First-principles data

PBEsol on HSE06 geometries run on AlN, hafnium–hafnium complex (Hf_{Al}–Hf_{Al}), charge 0, spin 1, about Cs symmetry, nucleus: Al with 4 N at 1.85 to 1.90 Å, 3.03 Å from the atom with the most spin (remark: the ground state is unsure; the isotropic part lacks core polarization) finished: isotropic ²⁷Al hyperfine coupling a = 9.38 MHz, axial ²⁷Al hyperfine coupling b (A∥ = a + 2b) = -0.53 MHz
DD-PBE0 on HSE06 geometries run on alpha-Al2O3 (R-3c), vanadium (V, which isn't a vacancy) on Al's site, charge -1, spin 3/2, about C3 symmetry, nucleus: Al with 6 O at 1.81 to 1.98 Å, 3.52 Å from the atom with the most spin, mean of 3 alike (remark: the isotropic part lacks core polarization) finished: isotropic ²⁷Al hyperfine coupling a = 2.96 MHz, axial ²⁷Al hyperfine coupling b (A∥ = a + 2b) = 0.55 MHz